## AgAuS2 [C2/m]
HSE06 results
theoretical bandgap: 0.58 eV

## (10-10)-oriented Y2Co3Ge surface [P6_3/mmc, no. 194], film thickness 13.4 Å
HSE12s results
theoretical bandgap: 0.00 eV